[rev-vdW-DF2] reaction HCl* + O* → OH* + Cl* on Mo/N-terminated β-Mo2N(001) (remark: this method missed its lab check; no saddle, as the path falls straight to the products): E_max(proposed path) − ΣE(separately adsorbed reactants) = 0.05 eV
[r2SCAN+rVV10] glassy MgSiO3, one H2O molecule, lowest-energy interstitial site of one cell, centre 2.52 Å from the nearest pristine host atom, shortest contact with the host H···O 1.73 Å, static configuration (remark: a learned potential made the glass; for the intact gas, which may also react with the glass): QTAIM charge of the molecule = -0.04 e, r_max (longest bond in the molecule) = 1.002 angstrom, maximum atomic displacement of the glass = 0.46 angstrom, energy cost of deforming the glass = 0.37 eV
[HSE06//r2SCAN+rVV10] a single B adatom on bare MgO(100) (remark: the same calculation in r2SCAN+rVV10 missed its lab check on barriers): lowest hopping diffusion barrier = 1.380 eV
[harmonic transition-state theory on rev-vdW-DF2] NbBr5(ads) → NbBr4(ads) + Br(ads) on NbSi2(10-12) (Si termination, I precoverage 5.2 nm⁻²), slab cell with a surface area of 1.53 nm² (remark: this method missed its lab check on clean surfaces' barriers; the saddle has no imaginary mode on a rigid slab; the surface itself rearranges; the layer rearranges into a higher form than its reference, and a lower one may exist; may be too fast, as any rise to the separated fragments isn't counted): log10 of the reactive sticking coefficient at 300 °C, neglecting site blocking by the layer = -9.2